Calculated properties

With LAK on r²SCAN geometries, we obtain for an In atom (neighbours O at 2.06, 2.07, 2.12, 2.14 and 2.34 Å; nearest metal Ga at 3.19 Å; 2.56 Å from the defect) at interstitial H (charge +1; as a hydroxyl; nearest metals Ga at 2.4 Å, In at 2.6 Å, In at 2.6 Å, In at 2.9 Å and In at 3.2 Å) in amorphous In-Ga mixed oxide with a molar In-to-Ga ratio of 1:1 (remark: such values missed their lab check, which had only other elements; a learned potential made the glass) a ¹¹⁵In quadrupolar coupling constant C_Q of -243 MHz and a ηQ of 0.52.
Calculations on a vacancy on B's site in BN [F-43m] (charge -3) with DFT (r2SCAN) (remark: a lower structure may have been missed; this charge state may not be the stable one) yield a radial distance r from the vacancy site to each of the 4 nearest N atoms of 1.70 angstrom.
With HSE06 on r²SCAN geometries, we obtain for an O atom (bonded to 3 In; to 4 In without the defect; 2.42 Å from the defect) at an O vacancy holding two H (charge 0; as two H on metals; the missing O was bonded to 4 In; nearest metals In at 1.8 Å, In at 2.4 Å, In at 2.5 Å, In at 3.1 Å and In at 3.7 Å) in In2O3 in the amorphous phase (remark: such values missed their lab check; a learned potential made the glass) a ¹⁷O quadrupole coupling constant (C_Q) of 5.84 MHz.
With PBEsol on rescaled r²SCAN geometries, we obtain for the Pt-Pt pair (Pt on Ni's site) in NiSi [Pnma] (MnP type structure, 96-site supercell, 3.41 Å apart, on lattice sites 3.34 Å apart, sharing 2 host neighbours) (remark: not checked against measurements) a binding energy (positive for attraction) of 0.002 eV.
Calculations on a C atom (bonded to 4 Si at 1.85 to 1.90 Å; 3.4 Å from the defect's centre; 0.7 Å into the 4H-SiC from the interface at the C face (000-1) of 4H-SiC) at interstitial H (charge -1; 1.7 Å into the amorphous SiO2 from the interface at the C face (000-1) of 4H-SiC) in a stack of SiO2 on the polar faces of 4H-SiC with PBEsol ΔSCF on HSE06 geometries (remark: atoms' shifts narrowly missed their lab check; one small model of the interface; atoms move off their sites) yield a C 1s binding energy shift with respect to the same atom without the defect of -0.72 eV, a C 1s ΔBE, initial-state part (with defect minus without, same atom) of -0.75 eV and a ΔEB^final(C 1s), screening term only, vs. the same atom without the defect of 0.03 eV.
Calculations on solid Ni(C12H28NP2Te)2 (C12H28NP2Te has SMILES CC(C)P(N=P([Te-])(C(C)C)C(C)C)C(C)C) (crystalline molecular solid, P-1 symmetry, primitive-cell Z = 1) with r²SCAN+rVV10//rev-vdW-DF2 (remark: the same calculation in rev-vdW-DF2 missed its lab check on differences between like compounds; melting and decomposition are ignored) yield a base-10 logarithm of the vapor pressure in Pa at 25 °C of -14.4, a base-10 logarithm of the vapor pressure in Pa at 225 °C of -0.3, a base-10 logarithm of the vapor pressure in Pa at 275 °C of 1.6, a base-10 logarithm of the vapor pressure in Pa at 325 °C of 3.2 and a temperature at which the vapour pressure of the solid reaches 1 Torr of 564 K.
Calculations on gaseous Mg(thd)2(tmeda) (from the crystal with space group P21/c, 4 formula units per primitive cell, an ordered model of a disordered crystal) with rev-vdW-DF2 yield a permanent dipole moment of 2.92 D, a ⟨Mg–O⟩ of 2.026 angstrom and a ⟨Mg–N⟩ of 2.300 angstrom.
With rev-vdW-DF2, we obtain for the reaction Ta(CH3O)5(g) + 4 [AlCl3]2(g) + 7 H2(g) → Al3Ta(s) + 5 Al(CH3O)Cl2(g) + 14 HCl(g) (remark: this method missed its lab check, putting depositions too far uphill) a ΔE_rxn (electronic) of 17.64 eV, a Gibbs reaction energy at 200 °C, all gases at 1 bar each of 12.08 eV, a Gibbs reaction energy at 300 °C, all gases at 1 bar each of 10.95 eV and a Gibbs reaction energy at 400 °C, all gases at 1 bar each of 9.85 eV.